DFT results

When Zn23SiS24 in Cm is calculated with r²SCAN, the E_f is -0.91 eV per atom.

When TaW3B4 in Pmm2 is calculated with r²SCAN, the E_f is -0.50 eV per atom.

We ran r²SCAN on Na3V4B10F2 in R-3m and found that its E_f is -1.10 eV per atom.

When RhAuSn2 in C2/m is calculated with r²SCAN, the E_f is -0.34 eV per atom.

When Y4Ru3Pt9 in Pm-3m is calculated with r²SCAN, the E_f is -0.76 eV per atom.

We ran r²SCAN on Zr12ZnAl3 in Im-3m and found that its E_f is -0.27 eV per atom.

We ran r²SCAN+rVV10 on TlZr2AsSe2 in R3m and found that its E_f is -1.26 eV per atom.

We ran r²SCAN+rVV10 on CuAlSeS in I2_12_12_1 and found that its E_f is -0.84 eV per atom.

We ran r²SCAN on NaNi6In13 in I-4m2 and found that its E_f is -0.15 eV per atom.

We ran r²SCAN on TlGe24Si11O71F in P1 and found that its E_f is -2.08 eV per atom.

When Ta6Co16Si7 G phase is calculated with r²SCAN, the E_f is -0.48 eV per atom.

When K3Au2In5 in Ibam is calculated with r²SCAN, the E_f is -0.30 eV per atom.

When CoNi9 in Cmcm is calculated with r²SCAN, the E_f is 0.03 eV per atom.

When NiHfO3 in R-3 is calculated with r²SCAN+U, the E_f is -2.72 eV per atom.

When SrLaCrGeO6 in F-43m is calculated with r²SCAN+rVV10, the E_f is -2.90 eV per atom.

When CuHf2BTe2 in P3m1 is calculated with r²SCAN, the E_f is -0.58 eV per atom.

We ran r²SCAN on Lu3ScCr6O24 in C2 and found that its E_f is -2.42 eV per atom.

When wolframite-type MgWO4 is calculated with r²SCANh, the E_f is -2.64 eV per atom. In the lab, it shows a formation enthalpy of -1518 kJ/mol.

We ran HSE06 on Ba3Sc2O5F2 in I4mm and found that its E_f is -3.44 eV per atom.

When Y2W3O12 in P213 is calculated with r²SCAN, the E_f is -2.84 eV per atom. Measurements on Y2W3O12 (Pbcn) find a formation enthalpy of -4740 kJ/mol.

We ran PBEsol on KLa2Te3 in P6_3/mmc and found that its E_f is -1.49 eV per atom.

When CaZr35 in P-6m2 is calculated with r²SCAN, the E_f is 0.04 eV per atom.

We ran PBEsol on NbNF2 in P3_121 and found that its E_f is -2.21 eV per atom.

When HfSiSe in P4/nmm is calculated with r²SCAN+rVV10, the E_f is -1.13 eV per atom.